formula	space group	experimental value	functional	remark	maximum zone-center phonon frequency (no LO-TO splitting) [cm⁻¹]
cubic K2TeCl6	Fm-3m	K2TeCl6 (phase not stated): highest zone-centre phonon = 301 cm⁻¹ (Raman-active A1g Te-Cl stretch, IR and Raman)	r2SCAN+rVV10	has imaginary modes; without LO-TO splitting	306